Within r2SCAN meta-GGA, CdZn3Se4 in R3m (-2.4% biaxial strain in the (11-20) plane) is found to have a mean atomic volume of 23.5 Å³ per atom.